First-principles data

DFT (r2SCAN) run on Ho2AlSi2 (space group Immm) finished: reflectance (450 nm) = 49 %, reflectance (550 nm) = 50 %, reflectance (633 nm) = 51 %, reflectance (650 nm) = 51 %
DFT (r2SCAN) run on GdRuO4 (space group P-1) finished: magnetisation = 0.55 T